Calculated properties

[r²SCAN] ZnSr5Ba2 (Pbam): ΔE_f = -0.03 eV per atom
[r²SCAN+rVV10] HfY3Sb4 (P2/c): mean Bader effective charge Q_B of Y = 1.70 e, mean Bader effective charge Q_B of Hf = 1.63 e, mean Bader effective charge Q_B of Sb = -1.68 e
[r²SCAN] BiIrP (P21/c): occupation n_3p per P atom = 3.5, P 3p-band center vs. VBM (occupied states) = -4.35 eV
[r²SCAN] Mo5GeB2 (I4/mcm): L* = 78, color coordinate a* = 2, b* coordinate in CIELAB colour space = 6, C* (CIELAB color) = 7
[r²SCAN+rVV10] CuRh2MgBa4 (P-6m2): mean Bader effective charge Q_B of Ba = 0.78 e, mean Bader effective charge Q_B of Mg = 1.11 e, mean Bader effective charge Q_B of Rh = -1.88 e, mean Bader effective charge Q_B of Cu = -0.47 e
[r²SCAN] RhCoHf2 (P4/mmm) (remark: metallic, and in good metals electrons carry most of the heat): Pugh ratio (K/G) = 2.67, P-wave velocity V_P = 4.44 km s⁻¹, sound velocity v_T (shear mode) = 2.22 km s⁻¹, mean acoustic wave velocity = 2.49 km s⁻¹, Debye temperature θ_D = 291 K, minimum lattice thermal conductivity = 0.76 W/m-K
[r²SCAN] Sc3CuGa2 (P-3m1) (remark: metallic, and in good metals electrons carry most of the heat): Pugh ratio (K/G) = 2.05, P-wave velocity V_P = 5.35 km s⁻¹, sound velocity v_T (shear mode) = 2.91 km s⁻¹, mean acoustic wave velocity = 3.25 km s⁻¹, Debye temperature θ_D = 368 K, minimum lattice thermal conductivity = 0.90 W/m-K
[r²SCAN] Ta2Ba2O7 (Imma): hydrostatic pressure coefficient of the energy gap = 11.3 meV/GPa, calculated slope of E_g versus the natural logarithm of volume = -1.76 eV, bulk modulus B = 156 GPa
[r²SCAN+rVV10 shifted to the HSE06 gap] C4H12N4O7Zn (P-1): refractive index in the long-wavelength limit = 1.63, electronic contribution to the dielectric constant = 2.64, RI at 589 nm = 1.64, optical birefringence (λ → ∞) = 0.069, Δn at 589 nm = 0.074, Abbe number = 52
[r²SCAN] orthorhombic Ni10Zr7 (Cmce): wavelength of the dip in R(λ) = 410 nm, reflectivity at the bottom of the spectral dip = 48 %
[r²SCAN+U+rVV10] CrNa2Br4 (C2/m): net magnetic moment μ = 0.00 μB/atom
[r²SCAN] CuIr2La4 (C2/m): Bader volume averaged over La sites = 28.9 Å3, Bader volume averaged over Ir sites = 32.1 Å3, Bader volume averaged over Cu sites = 23.3 Å3
[r²SCAN] Pt4Ni3Fe (I4/mmm): EFG V_zz (Fe) = -2.04 ×10²¹ V/m², Fe-site field-gradient asymmetry parameter = 0.00
[r²SCAN] Ca2NF (R-3m): in-plane (ab) electron effective mass = 0.48 mₑ, m_e* along c = 0.56 mₑ
[r²SCAN] Ca2Au4ZnGa3 (P-4m2): elastic constant C11 = 97.8 GPa, elastic constant C12 = 66.0 GPa, elastic constant C13 = 79.8 GPa, elastic constant C33 = 121 GPa, elastic constant C44 = 23.9 GPa, elastic constant C66 = 17.4 GPa
[r²SCAN+rVV10] Na3AsSe3 (P213): mean Bader effective charge Q_B of Na = 0.85 e, mean Bader effective charge Q_B of As = 0.48 e, mean Bader effective charge Q_B of Se = -1.01 e
[r²SCAN] FrNb(AsO4)2 (C2/m): energy separation between the two highest valence bands = 0.01 eV
[r²SCAN] GaCu6Si (P-6m2): wavelength of the dip in R(λ) = 580 nm, reflectivity at the bottom of the spectral dip = 38 %
[r²SCAN] ZnIr2Ru (P4/mmm): product of resistivity and electron mean free path along the least favourable axis = 10.1 ×10⁻¹⁶ Ω m²
[r²SCAN] Ca2Rh3IrSb4 (P-4m2): magnetic moment at the Ir site = 0.08 μB
[r²SCAN+rVV10] MnCaBaS3 (Cmcm): energy separation to the next valence band of the same spin = 0.00 eV
[r²SCAN] Sr2Fe3SbP6O24 (R3), Mössbauer hyperfine parameters of 121Sb: Sb Mössbauer isomer shift with respect to InSb = 8.99 mm/s, Sb quadrupole coupling constant = 0.63 mm/s, EFG V_zz (Sb) = -1.45 ×10²¹ V/m², Sb-site field-gradient asymmetry parameter = 0.00
[r²SCAN+rVV10] LaTh3Bi4 (Cmmm): ⟨ε_2^inter⟩ (800–2500 nm) = 2.9
[r²SCAN] Rh4ScB4 (P42/nmc): mean Bader effective charge Q_B of Sc = 1.73 e, mean Bader effective charge Q_B of Rh = -0.36 e, mean Bader effective charge Q_B of B = -0.08 e